Computed values

WC predicts that a neutral Si vacancy (next to 3 Hf and 6 Pd) in HfPdSi (P31m) (27-atom cell, from the pure elements) (remark: doubtful: it includes the strain energy of another functional's geometry) has a formation energy of 1.94 eV.
MS-PBEl gives a neutral Hf-site vacancy (V_Hf) in Ca3Hf2ZrAs6 (C2/m) (36-atom supercell, elemental reference states) (remark: doubtful: it includes the strain energy of another functional's geometry) a formation energy of 5.51 eV.
vdW-DF-C09 predicts that the CaTaIr (1 0 1) surface (P4/nmm) (11.2 Å slab) has a work function of 3.33 eV.
DFT (r2SCAN) predicts that V4CrTe4 (I4/m) has a density of 6.874 g/cm³, a mean distance to the nearest neighbour of 2.577 Å, a lattice constant a of 9.597 Å, a lattice constant c of 4.019 Å, a mean distance from V to its 9 nearest neighbours of 2.690 Å and a mean distance from Cr to its 9 nearest neighbours of 2.650 Å.
HISS predicts that the Mn2Fe2Co (11-20) surface (R3m) (4.8 Å slab) has a calculated band gap of 0.00 eV.
DFT-LDA predicts that the AuCu3-type UPb3 (1 1 1) surface (10.9 Å slab) (remark: not the ground state) has a net magnetic moment of 0.63 μB/atom.
MACE-MPA-0 (machine-learned potential) predicts that Co substituting for Rh (site 4 of 5) in Rh10GeAs4 (C2/m) (1 in 30) has a substitution energy of 0.89 eV.
BEEF-vdW gives the Au6CuAl2 (0 1 0) surface (Fmmm) (11.2 Å slab) a calculated band gap of 0.00 eV.
hybrid DFT (HSE06) gives substitutional C on the P site (C_P) (site 4 of 5) in In5GaP5As (P3m1) (site fraction 1/20) (remark: doubtful: it includes the strain energy of another functional's geometry) a substitution energy of 3.63 eV.
rVV10 gives MgCd2SnO4 (Amm2) a calculated gap between filled and empty levels of 0.891 eV.
DFT (r2SCAN) predicts that BaRh2Ge2 (I4/mmm) has a formation energy of -0.82 eV/atom.
r2SCAN+D3(BJ) predicts that substitutional Sb on the S site (Sb_S) (next to 1 In, 2 Mg and 1 Sc) in MgScInS4 (Imma) (site fraction 1/16) (remark: doubtful) has a net spin moment of the cell of 0.321 μB and a largest spin moment on one atom of 0.109 μB.